First-principles data

formula; case; functional; remark; result
a-In–Ga–Zn–O with cation ratio In:Ga:Zn = 3:1:1; "In atom (bonded to 5 O; to 6 O without the defect; 2.79 Å from the defect) at an O vacancy (charge 0; the missing O was bonded to 4 In; nearest metals In at 1.8 Å, In at 1.9 Å, In at 2.3 Å, In at 2.8 Å and Zn at 3.8 Å)"; DFT (r2SCAN); "such values missed their lab check, which had only other elements; a learned potential made the glass; the structure isn't a minimum in HSE06; includes a lasting rearrangement of the glass"; "indium-115 quadrupolar coupling C_Q 361 MHz; quadrupolar asymmetry parameter ηQ 0.47"
c-In2O3; In-site Si complexed with In-site Zn, charge +1, spin 1/2, on the In site with 6 O at a mean 2.19 Å and the In site with 6 O at a mean 2.19 Å, about C1 symmetry; DD-PBE0 on HSE06 geometries; a lower, rearranged state exists; "total spin population on the In atoms -0.02 electrons; total spin population on the O atoms 1.03 electrons; total spin population on the Si atoms -0.01 electrons; total spin population on the Zn atoms 0.00 electrons"
GaAs; Ga-site Cu complexed with As-site N, charge -2, atom: N with 3 Ga at 1.99 Å and 1 Cu at 2.10 Å, part of the defect; HSE06 ΔSCF on r²SCAN geometries; "such values missed their lab check; one k-point can split like atoms by about 0.3 eV"; N 1s binding energy minus that of nitrogen substituting for arsenic in charge state 0 -0.99 eV
OH/H-terminated Si(100)-(2×1) (one of each per dimer, all OH on the same side of the dimer row); "C atom (in COS; bonded to O and S, and to Si of the surface) of reacted COS (inserted into a surface Si-Si bond), coverage 0.85 per nm²"; r²SCAN on r²SCAN+rVV10 geometries; "the surface is metastable, as it has a lower form; other products may be lower; less sure, as electrons probably drifted into a level that the hole pulls down"; "Q_Bader of C (final state, incl. core-hole charge) -0.83 e; increase in the adsorbate's Bader electron population with the core hole (an overestimate of the charge transfer) 0.68"